Computed values

We ran PET-OMAD-S+D3(BJ) (machine-learned potential) on ordered InP0.8Sb0.2 [Cm] and found that its lowest Γ-point phonon frequency excluding acoustic modes (imaginary reported as negative) is 41.34 cm-1. When MgZr3Pt2AuAl2 [Amm2] is calculated with LDA, the N(E) within ~0.2 eV of E_F is 0.412 states/eV per atom. We ran PET-OMat-S (machine-learned potential) on wurtzite MgTe (shear strain of +3% between the [11-20] and [0001] directions) and found that its strain energy per atom is 1.024 meV atom⁻¹ and its shear component of the stress tensor is 0.319 GPa. We ran HSE12s on ZrVGe [P4/nmm] and found that its N(E) within ~0.4 eV of E_F is 0.375 states/eV per atom.